Computed values

Q: What does rev-vdW-DF2 give for a nanosheet of monoclinic TiPtSe₃Te (Pm, no. 6) (2-layer slab) (remark: doubtful)?
A: The workfunction is 5.1 eV.

Q: What does PET-OMAD-S+D3(BJ) (machine-learned potential) give for a sheet of InGaS2 (R3m) (1 layer)?
A: The cleaving energy is 0.5 J m⁻².

Q: What does PBEsol give for neutral Ta_Be (14-fold site) in monoclinic Be₁₂Ta (C2/m, no. 12) (26-atom supercell)?
A: The D(E) averaged from about 0.4 eV below to about 0.4 eV above E_F is 0.194 states/eV per atom.

Task: estimate the PBE+D3(BJ) result for rhombohedral BiSbSeTe₂ (R3m, no. 160).
Answer: E_form -0.2 eV/atom